Calculated properties

GaRh2BaAs (I4mm, no. 107), (100) facet, slab thickness = 8.4 Å by BLYP => near-Fermi-level density of states (DOS, window half-width ≈ 0.2 eV) 0.573 states/eV per atom
InLaO (P4/nmm, no. 129), (100) facet, slab thickness = 4.0 Å by GAM (remark: doubtful) => near-Fermi-level density of states (DOS, window half-width ≈ 0.2 eV) 0.614 states/eV per atom